Compound, Symmetry, Case, Theory, Solution energy of Mn on the Hf site [eV], Hf-site substitutional solution enthalpy of Mn at solute saturation [eV], Change in supercell volume on replacing one hafnium atom with manganese [Å^3]
hcp Hf, "P63/mmc, #194", dilute Mn dopant, r²SCAN, 0.31, 0.60, -6.4